[PBEsol] PbGe5Si2 (space group Pmm2, No. 25): average volume per atom = 23.9 Å^3/atom
[optB86b-vdW] HfTaW4 (space group Cmmm, No. 65): E_form = -0.05 eV per atom
[PBEsol] ZnHfN2 (space group I-42d) (remark: without LO-TO splitting): ω_max(Γ) = 743 cm-1
[HSE06] ordered CdI1.5Cl1.5 (space group C2, No. 5), biaxial ε∥ = +3%, (001) plane: calculated direct gap Eg,dir = 3.570 eV